DFT results

Ruddlesden-Popper phase Sr2HfO4, vanishing stress tensor
functional: HSE06 on r2SCAN+rVV10 geometries
remark: not checked against measurements
energy relative to 1 perovskite SrHfO3 + 1 rock-salt SrO: 46.8 meV per formula unit